DFT results

Crystal	Case	Theory	Remark	Electromechanical coupling kt² [%]
wurtzite ZnO with Na on 8.33% of the cation sites and compensating vacancies on 4.17% of the O sites	zero stress, one Zn44Na4O46 special quasirandom structure (SQS)	r2SCAN+rVV10	not checked against measurements	9.2
wurtzite GaN with Li on 8.33% of the cation sites and Zr on 16.7% of the cation sites	stress-free, one quasi-random Ga36Zr8Li4N48 cell	r2SCAN+rVV10	not checked against measurements	9.6
beryllium- and germanium-codoped wurtzite GaN, with 12.5% and 12.5% of cation sites occupied, respectively	zero stress, one Ga36Be6Ge6N48 special quasirandom structure (SQS)	r2SCAN+rVV10	not checked against measurements	1.0
wurtzite-type BeO with zinc substituted on 25% of the cation sites	zero stress, one Be36Zn12O48 special quasirandom structure (SQS)	PBEsol	not checked against measurements	1.3
wurtzite-type ZnS with calcium substituted on 25% of the cation sites	zero stress, one Zn36Ca12S48 special quasirandom structure (SQS)	PBEsol	not checked against measurements	6.1
wurtzite Zn0.67Mg0.33O with Na on 8.33% of the cation sites and compensating vacancies on 4.17% of the O sites	zero stress, one Zn28Mg16Na4O46 special quasirandom structure (SQS)	PBEsol	not checked against measurements	14.7
wurtzite AlN with Fe on 8.33% of the cation sites	stress-free, one quasi-random Al44Fe4N48 cell	r2SCAN+rVV10	this method missed its lab check	6.1
wurtzite-type ZnS with calcium substituted on 41.7% of the cation sites	zero stress, one Zn28Ca20S48 special quasirandom structure (SQS)	HSE06	not checked against measurements	22.1